We ran PBEsol on Cs2P2Si (space group Ibam, no. 72) (-0.5% uniaxial strain along [010]) and found that its hole eff. mass (directional harmonic avg.) is 0.718 m_e, its energy relative to the unstrained structure is 0.083 meV/atom and its uniaxial stress (+ tensile, − compressive) is -0.156 GPa.